With HSE06, we obtain for interstitial hydrogen near the Si₃N₄/Si(111) heterointerface (d = 0.9 Å from interface 1 into a-Si₃N₄, bonding: 1 N (q = +1), 1 N (q = -1)) (remark: one site in one model) a total spin moment in charge state +1 of 0.00 μB, a H–N bond length, the shortest bond of the H atom, in charge state +1 of 1.007 angstrom and an IAO charge of the H atom, charge state +1 of 0.30 e.

Calculations on the splitting of surface-bound SiH₃Cl into adsorbed SiH₂Cl and one hydrogen adatom on the silicon-terminated (110) face of Mo₃Si precovered with 17.7 fluorine atoms per square nanometer (A = 1.35 nm²) with rev-vdW-DF2 (remark: the surface itself rearranges; the layer rearranges into a higher form than its reference, and a lower one may exist) yield a breaking Si-H bond distance at the TS of 2.51 angstrom, an absolute value of the transition-state imaginary frequency, frozen slab of 133 cm-1, a q_ads(TS), net Bader charge of -0.21 e and a ZPE correction to the forward barrier of -0.02 eV.